According to DD-PBE0 on HSE06 geometries, Cd on Hf's site in monoclinic HfO2 [P21/c] (charge -1, spin 1/2, about C1 symmetry, nucleus: Hf with 7 O at 2.04 to 2.25 Å, 2.13 Å from the atom with the most spin) (remark: this charge is never the stable one; the isotropic part lacks core polarization) has an isotropic hyperfine coupling constant of ¹⁷⁷Hf of -16.9 MHz and an axial part (A∥ − A_iso)/2 of the ¹⁷⁷Hf hyperfine tensor of -0.73 MHz.